Simulation summary

Q: What does G0W0@ωB97X-D3(BJ)//ωB97X-D3(BJ) give for gaseous W(CO)5 (name: pentacarbonyltungsten) (remark: not checked against measurements)?
A: The electron binding energy of occupied level 1, numbered downward from the highest with degenerate levels taken together is 8.1 eV, the electron binding energy of occupied level 2, numbered downward from the highest with degenerate levels taken together is 8.3 eV, the electron binding energy of occupied level 3, numbered downward from the highest with degenerate levels taken together is 14.0 eV, the electron binding energy of occupied level 4, numbered downward from the highest with degenerate levels taken together is 14.7 eV, the electron binding energy of occupied level 5, numbered downward from the highest with degenerate levels taken together is 15.0 eV and the electron binding energy of occupied level 6, numbered downward from the highest with degenerate levels taken together is 15.8 eV.

Q: What does ωB97M-V/SMD//B3LYP-D4 give for the third transition state in the aqueous cleavage of the Si-C bond of SiF3-C2H5 (a cluster model of a low-k film, as made or after a plasma) by HF2⁻ (3 further explicit waters, etchant at 1 mol/L, associative path; at this point: Si-C breaks and H transfer)?
A: The WBI(Si–C_leaving) is 0.40, the IAO net charge q(Si) of the central atom is 1.96 e and the IAO atomic charge on the departing C atom is -0.74 e.

Task: estimate the r2SCAN+rVV10 result for bare tetragonal SrTiO3(001), SrO-ended, after 2.5 O per nm² were each replaced by 2 Cl (surface area of 1.21 nm² per cell) (remark: a rebuilt layer, which a real surface needn't reach).
Answer: change in vacuum level on surface modification, aligned to the potential in the slab interior 2.93 eV

Task: estimate the RPBE//r2SCAN+rVV10 result for the removal of one surface atom as H2O(g) on (0001) surface of hexagonal La2O3, initially bare, after adsorbing 1.7 HF per square nanometre (surface area of 1.20 nm² per cell) (remark: not checked against measurements; a rebuilt layer, which a real surface needn't reach; an upper bound).
Answer: ΔE_removal at the most favorable site found, with any ligands drawn from the surface 0.85 eV